Calculated properties

OPScSr (No. 26) / r2SCAN + spin-orbit coupling / valence-band spin splitting: 0.00 meV / valence-band spin-splitting strength αv: 0.09 eV Å / conduction-band spin splitting: 0.00 meV
YGeS3 (P21/c) / r2SCAN + spin-orbit coupling / valence-band spin splitting: 0.00 meV / valence-band spin-splitting strength αv: 0.00 eV Å / conduction-band spin splitting: 0.00 meV / conduction-band spin-splitting constant α: 0.00 eV Å